HSE06//r2SCAN+rVV10 run on O/H-Ge(111) (one H atop every surface Ge, 0.8 O per nm²), removal of one surface atom as Ge(g), 1.25 nm² cell (remark: not checked against measurements; an upper bound) finished: lowest removal energy found among the sites, with any ligands supplied by the surface = 5.85 eV
one-shot HSE06 on r2SCAN+rVV10 orbitals and geometries run on vacuum-separated Hf0.5Zr0.5O2 (001) slab containing 6 cation planes and constructed from the non-centrosymmetric orthorhombic structure (space group Pca2_1), polar axis c, Hf and Zr in alternate planes, 1×2 cell, with 2 × (OH⁻ added on the positive face and H⁺ added on the negative face), doped with 1 Ba for Hf and 1 O vacancy per 53 Å² cell, dopants in the outermost cation layer at the polarization's positive face (remark: not checked against measurements; includes a lasting rearrangement of the host) finished: dopant solution energy per Ba atom, rock-salt BaO consumed and monoclinic HfO2 released = -1.867 eV per Ba
PBEsol on HSE06 geometries run on ferroelectric orthorhombic HfO2, (N_O–Al_Hf) defect complex, charge -1, spin 1/2, on the O site with 3 Hf at a mean 2.10 Å, about C1 symmetry (remark: the electron may be partly the host's own) finished: spin population summed over all Al atoms = 0.00 electrons, spin population summed over all Hf atoms = 0.00 electrons, spin population summed over all N atoms = 0.80 electrons, spin population summed over all O atoms = 0.21 electrons
r2SCAN on HSE06 geometries run on rutile GeO2, (As_Ge–As_Ge) defect complex, charge +1, spin 1/2, about C2v symmetry, nucleus: As with 6 O at 1.81 to 1.87 Å, part of the defect, 2.95 Å from the atom with the most spin (remark: this charge is never the stable one) finished: quadrupole coupling constant e²qQ/h of ⁷⁵As = 37.5 MHz, net unpaired spin inside the atomic Voronoi polyhedron = 0.021 electrons
ωB97X-V run on an intermediate of the gas-phase ligand exchange Mo(N(CH3)2)4 + SiH2I2 → Mo(N(CH3)2)3I + SiH2IN(CH3)2, singlet, with both the old and the new bonds finished: r_Si–N (bond formed during the reaction) = 1.94 Å, Mayer bond order of the Si–N bond formed in the reaction = 0.68
RPBE + harmonic transition-state theory on rescaled r2SCAN geometries and vibrations run on NiSi2 (Fm-3m), H migration by the interstitial mechanism, no tunneling, under 1 bar of H2, as if the solution stayed dilute and no compound formed (remark: not checked against measurements; reaching this path from the most stable site may cost more) finished: log10 P (permeability in atoms/m/s, T = 100 °C) = -4.2, log10 P (permeability in atoms/m/s, T = 400 °C) = 6.2, log10 P (permeability in atoms/m/s, T = 800 °C) = 11.1
ωB97X-D3(BJ) run on vapor-phase BCl3 addition to WOF4 producing W(BCl2O)ClF4 finished: activation entropy at 298 K and 1 bar relative to the separated reactants on the singlet surface = -161.4 J/(mol K), zero-point energy of the singlet transition state relative to the separated reactants = 1.0 kJ/mol
r2SCAN+rVV10 run on silicon-rich amorphous SiN:H containing 13 at.% hydrogen (modeled as Si52N56H16), reaction Si-N + HCl → Si-Cl + H-N of one molecule with one Si-N bond, at one 1.71 Å bond picked as typical, with the attacked Si bonded to 4 N, and the leaving N to 3 Si at angles of 105° and 117° to the bond (remark: this method missed its lab check on reaction energies; the glass is a bond-switching model; the attacked bond doesn't fully break) finished: Gibbs free energy of reaction at 25 °C with each gas at 1 bar = 1.58 eV, Gibbs free energy of reaction at 400 °C with each gas at 1 bar = 2.19 eV, Gibbs free energy of reaction at 900 °C with each gas at 1 bar = 2.98 eV
r2SCAN+rVV10//rev-vdW-DF2 run on splitting of surface-bound (CH3)3CNH2 into surface-bound (CH3)3CNH and one H adatom on Mo(110) with C6H5C2H5 preadsorbed at an areal density of 1.7 nm⁻², 1.75 nm² cell, PhEt: ethylbenzene (remark: the same calculation in rev-vdW-DF2 missed its lab check on clean surfaces' barriers; the barrier may be too high, as the path starts above the reactants' lowest state; the layer rearranges into a higher form than its reference, and a lower one may exist; the search may have missed a lower arrangement of the layer) finished: reaction barrier measured from the adsorbed reactant = 0.91 eV
LAK with a full core hole on r2SCAN geometries run on In-Ga-Zn oxide (amorphous, 1:3:6 metal atomic ratio), O atom (neighbours Ga at 1.86 Å (which has 5 O), Zn at 1.87 Å (4 O), Zn at 1.91 Å (4 O); 2.98 Å from the defect) at an O vacancy (charge +2; the missing O was bonded to 1 Ga and 3 Zn; nearest metals Zn at 1.7 Å, Ga at 2.3 Å, Ga at 2.6 Å, Zn at 2.8 Å and Zn at 2.8 Å), 1 eV broadening, energy scale calibrated to ZnO's measured peak (remark: such values missed their lab check; a learned potential made the glass; includes a lasting rearrangement of the glass) finished: oxygen K-edge photoabsorption onset (defined by σ reaching 0.25 Mb) = 531.74 eV, O K-edge XAS centroid (528–548 eV) = 538.94 eV, energy position of peak 1 of 2 in the O K-edge X-ray absorption near-edge structure = 534.6 eV, E_peak (O K-edge XAS, 2nd of 2 peaks) = 541.2 eV
r²SCAN run on a-Ga-Zn-O (cation ratio Ga:Zn = 1:5), H on metal at an O vacancy holding one H (charge -1; with two electrons trapped on metals) (remark: such values missed their lab check, which had only other elements; a learned potential made the glass; some sites may ionize in a larger cell; some sites aren't minima in HSE06; most sites are probably less stable than at charge +1) finished: mean abs(C_Q) for ²H over 25 sites = 0.054 MHz, lowest absolute value of C_Q(²H) across 25 sites = 0.029 MHz, ²H nuclear quadrupole coupling constant C_Q (absolute value, maximum over 25 sites) = 0.095 MHz, 1σ variation over 25 sites in the unsigned ²H NMR quadrupolar coupling C_Q = 0.017 MHz, average of abs(C_Q) for hydrogen-2 over the 5 sites where it is bound to 1 Ga and 1 Zn = 0.070 MHz, site-averaged ²H quadrupolar coupling magnitude abs(C_Q) over 12 sites bonded to 2 Zn = 0.055 MHz
LDA on r2SCAN+rVV10 geometries run on free-standing (100) film of body-centred-tetragonal GaN, space group P42/mnm, 6 cation layers thick, indexed on a 5.5 × 5.5 × 3.2 Å cell, 2×1 cell, with 4 H2O taken up on each face per 35 Å² cell (remark: not checked against measurements) finished: relative energy (bulk P63mc wurtzite plus free H2O at 0 K set to zero) = -201.5 meV per cation, polymorph energy of the parent crystal versus bulk wurtzite (P63mc) = 124.9 meV per cation
r²SCAN run on a-In-Zn-O (cation ratio In:Zn = 1:3), In atom (with a share of the trapped electrons; neighbours O at 2.19, 2.27, 2.28 and 2.29 Å; nearest metal Zn at 2.55 Å; 2.57 Å from the defect) at interstitial H (charge -1; as a hydroxyl; nearest metals In at 2.6 Å, Zn at 2.7 Å, In at 2.7 Å, Zn at 2.9 Å and Zn at 2.9 Å) (remark: such values missed their lab check, which had only other elements; a learned potential made the glass; it may ionize in a larger cell; metals trap two of the electrons, and in HSE06 such forms are almost never as stable as charge +1; includes a lasting rearrangement of the glass) finished: ¹¹⁵In NQCC (C_Q) = -299 MHz, EFG asymmetry parameter η = 0.46
RPBE on rescaled r2SCAN geometries run on CoSi (P213), free-standing 0.76 nm thick (111) film, 12 atomic layers, unlike faces with the top one Co-terminated and cut 0.71 Å above the next Si layer, with 3 Cl atoms/nm² adsorbed in an ordered layer on the top face, 300 K, current along [10-1] (remark: not checked against measurements; functionals differ widely on its moments) finished: ballistic electrical conductance per unit transverse length = 2.47 G₀/nm, area-specific ballistic conductance G_bal/A = 0.248 ×10¹⁵ S/m², per-area ballistic conductance ratio (G/A)/(G/A)_bulk = 3.29, σ/σ_bulk in the constant relaxation time approximation with τ = τ_bulk = 2.62, majority-spin ballistic conductance fraction G_maj/(G_maj + G_min) = 55 %, ballistic conductance normalised by that of the bare film for the same transport direction = 0.926
harmonic transition-state theory on r2SCAN+rVV10//rev-vdW-DF2 run on the reaction CH3OH* → CH3O* + H* on Rh(211) precovered with 1.7 (Cp) per nm², 1.78 nm² cell (remark: the same calculation in rev-vdW-DF2 missed its lab check on clean surfaces' barriers; the search may have missed a lower arrangement of the layer; the slab's lower magnetic state isn't used) finished: log10(k1/s⁻¹), forward step, T = 200 °C = 8.8, log10(k1/s⁻¹), forward step, T = 300 °C = 9.6, log10(k1/s⁻¹), forward step, T = 400 °C = 10.1, log10 kb (s⁻¹ per site, unit coverages) at 300 °C = 2.7
DD-r2SCAN run on diamond cubic Si (Fd-3m), Te on Si's site next to interstitial C, net spin 0 μB at charge +2 and 1 μB at charge +1 finished: trap level Et − Ev (2+/+) = 0.27 eV, trap depth Ec − Et (2+/+) = 0.87 eV
r2SCAN+rVV10//rev-vdW-DF2 run on CH3CH(CH3)NCCH3* → CH3CH(CH3)NCCH2* + H* on η2-CuAl(001) (Al/Cu-terminated, axis convention b < c < a) (remark: not checked against measurements) finished: surface reaction energy ΔE, each adsorbate in its own cell = 0.26 eV
harmonic transition-state theory on rev-vdW-DF2 run on the reaction Al(EtCp)(CH3)* → Al(EtCp)* + CH3* on Al/Co-terminated CoAl(110) (remark: this method missed its lab check on barriers; an adsorbate's ring lies on the surface, and has nearly left its metal; a much lower path may exist) finished: log10(k1/s⁻¹), forward step, T = 200 °C = -3.5, log10(k1/s⁻¹), forward step, T = 300 °C = -0.9, log10(k1/s⁻¹), forward step, T = 400 °C = 1.0
HSE06 on r2SCAN geometries run on a-In-Zn-O (cation ratio In:Zn = 1:2), O atom (bonded to 2 In and 2 Zn; to 2 In and 1 Zn without the defect; 3.90 Å from the defect) at an O vacancy holding two H (charge 0; as two H on metals; the missing O was bonded to 2 In and 1 Zn; nearest metals Zn at 1.8 Å, In at 1.9 Å, In at 2.4 Å, In at 3.1 Å and Zn at 3.6 Å) (remark: such values missed their lab check; a learned potential made the glass) finished: nuclear quadrupole coupling constant C_Q of ¹⁷O = 3.02 MHz
r²SCAN run on Ar at the coincidence interface of Cu(111) with β-Si3N4(0001), most stable site, one solute atom per 0.50 nm², matched at 9:1 surface cells, rotated by 0°, Si3N4 strained by -0.3% and -0.3% (remark: an idealized interface, with no sites tried inside the Si3N4) finished: minimum Ar-Cu distance from the solute = 2.45 Å, minimum Ar-N distance from the solute = 2.77 Å, minimum Ar-Si distance from the solute = 3.10 Å, Bader charge of the Ar solute = -0.10 e, site volume of the Ar solute from Voronoi tessellation = 16.5 Å³
HSE run on anatase O2Ti, N_O, net spin 2 μB at charge +3 and 1 μB at charge +2, in a metastable form at charge +3 (remark: one charge is never the lowest (negative U)) finished: ΔQ in the one-dimensional configuration coordinate diagram (+3/+2) = 4.93 amu^½ Å, maximum atomic displacement between charge states +3 and +2 = 0.81 Å
HSE06-D3(BJ)//r2SCAN+rVV10 run on CoCl2(10-14) with one added CoCl2 unit, reaction CoBr* + Cl* + HBr(g) → CoBr2* + HCl(g) at the added Co atom (originally bonded to 4 Cl), 1.49 nm² cell (remark: not checked against measurements) finished: energy change on ligand uptake = -0.08 eV
r2SCAN ΔSCF on r2SCAN+rVV10 geometries run on bare, unpassivated (110) In0.5Ga0.5As, surface Ga atom (bonded to 3 As, and to N of the adsorbate; 0.6 Å below the adsorbate-free surface's top heavy atom) beside intact adsorbed aniline, coverage 0.69 per nm² (remark: its lab check passed, but had no case like this; the alloy is an ordered stand-in) finished: Ga 2p3/2 chemical shift referenced to the substrate's own Ga 2p3/2 line = 0.08 eV, initial-state term of ΔEB(Ga 2p3/2) relative to the substrate line = -0.17 eV, ΔBE_final(Ga 2p3/2) vs. substrate peak = 0.25 eV
CCSD(T)//ωB97X-D3(BJ) run on gaseous CrF5, name: chromium pentafluoride (remark: not checked against measurements; a large triples correction; this method's vertical and adiabatic electronic energies are in an impossible order, so at least one is poor) finished: ionization energy without geometry relaxation = 12.35 eV
r²SCAN run on SiC (P63mc), interstitial Al at the C core of the basal 90° Shockley partial, 4H polytype, Burgers vector 1/3⟨1-100⟩, line along ⟨11-20⟩, glide plane (0001), core structure: glide set, with the double-period reconstruction, one defect per 12.3 Å of line finished: shortest interatomic distance to Al at the core in charge state +1 = 1.84 Å, net atomic charge of Al at the dislocation core from Löwdin population analysis, charge state +1 = 0.91 e, distance r from the core center, most stable site, charge state +1 = 1.8 Å, percentage excess in Voronoi volume, in the pristine core, at its preferred site in charge state +1 = 1.5 %
GGA-PBEsol run on zinc-blende SZn (F-43m, No. 216), interstitial helium diffusion, path: the lowest for long-range travel, charge 0 (remark: not checked against measurements) finished: activation energy for migration = 0.66 eV, volume of migration, defined as +∂Em/∂p = 2.4 Å³, strain derivative of the migration barrier for biaxial strain in the (001) plane (tensile positive) = -9 meV/%, (∂Em/∂ε)_min over orientations, uniaxial stress along [110], tension positive = -20 meV/%, upper limit over orientations of the slope of hopping barrier versus tensile strain, uniaxial loading along [110] = 11 meV/%
r²SCAN run on amorphous Ru46W28N26 with one W atom replaced by Ge, mean over sites (remark: not checked against measurements; a learned potential made the glass; only 1 site gave a value; sites were chosen for an easy hop of the host's atom) finished: defect-pair binding energy with a neighbouring V_W (positive: attractive, negative: repulsive) = -0.66 eV, ΔEa vs W self-diffusion, vacancy hop (barrier difference − binding) = -0.06 eV
RPBE run on single W adatom on the Ta(110) surface alloy with 25 at.% Zr in the outermost layer (remark: the same calculation in r2SCAN+rVV10 missed its lab check on metal adatoms; the added element's arrangement is assumed) finished: atomic adsorption energy with respect to the isolated atom (negative means binding) = -6.178 eV
LDA on r2SCAN+rVV10 geometries run on a free-standing (111) film of 6 cation layers cut from polar orthorhombic (Pca21) ZrO2, polar axis c, 1×2 cell, with 2 × (OH⁻ added on the positive face and H⁺ added on the negative face), doped with 1 Si for Zr per 92 Å² cell, dopants in the outermost cation layer at the polarization's positive face (remark: not checked against measurements; includes a lasting rearrangement of the host) finished: Si substitution energy referenced to α-cristobalite (taken up) and monoclinic ZrO2 (given off) = -0.056 eV per Si
r2SCAN+rVV10 run on polar orthorhombic (Pca21) HfO2 with Al on 6.25% of the cation sites and Mo on 3.12% of the cation sites, stress-free, one quasi-random Hf29Al2MoO64 cell, single domain, axis 1 the long one and 3 along the polarization as counted from fluorite (remark: not checked against measurements) finished: e33 = -1.84 C/m2, e31 = -2.79 C/m2, e32 = -1.96 C/m2, e15 = -0.47 C/m2, e24 = 0.68 C/m2
HSE06 on r2SCAN geometries run on amorphous Ga-Zn oxide (Ga:Zn = 2:1), O atom (bonded to 2 Ga and 1 Zn; 1.80 Å from the defect) at interstitial H (charge +1; as a hydroxyl; nearest metals Ga at 2.4 Å, Zn at 2.5 Å, Ga at 2.6 Å, Ga at 3.0 Å and Ga at 3.1 Å) (remark: such values missed their lab check; a learned potential made the glass) finished: nuclear quadrupole coupling constant C_Q of ¹⁷O = 4.28 MHz
RPBE//r2SCAN+rVV10 run on MgCl2(10-14), reaction Mg(dmpe)* + 2 Cl* → Mg vacancy + MgCl2(dmpe)(g) (dmpe = 1,2-bis(dimethylphosphino)ethane) at a top Mg atom (originally bonded to 5 Cl), 1.56 nm² cell (remark: not checked against measurements) finished: desorption energy of the volatile etch product = 1.21 eV